First-principles data

Task: estimate the SCAN+rVV10 result for tetragonal YSi$_2$ ((110) plane strained biaxially by +3%).
Answer: density of states within about 0.2 eV of the Fermi level 0.341 states/eV per atom, energy relative to the unstrained cell 16.95 meV/atom and mean in-plane stress, positive in tension 4.938 GPa

Task: estimate the TM result for orthorhombic Zr$_6$Cr$_3$Ir$_2$Pd (Cmmm).
Answer: magnetic moment 0.25 μB/atom

Task: estimate the DFT-HSE06 result for Ga2Al5P4Sb3 (R3m) (remark: doubtful: it includes the strain energy of another functional's geometry).
Answer: formation energy -0.42 eV/atom

Q: What does DFT-r2SCAN give for orthorhombic AuPd (Pmmn)?
A: The density is 15.51 g/cm³, the mean distance to the nearest neighbour is 2.779 Å, the lattice constant a is 2.865 Å, the lattice constant b is 4.008 Å, the lattice constant c is 5.659 Å and the mean distance from the Pd site to its 11 nearest neighbours is 2.831 Å.